Simulation summary

r²SCAN predicts that a (112̄0)-oriented hexagonal MnIr₃ surface (P6̄m2) (5.4 Å film) has a density of states within about 0.2 eV of the Fermi level of 1.163 states/eV per atom, a spin polarisation near the Fermi level of 17.32 % and a largest spin moment on one atom of 3.878 μB.

PET-MAD-S 1.6 (machine-learned potential) gives tetragonal Hg₂ZnTe₃ (I4̄m2) an energy of formation of -0.3 eV per atom.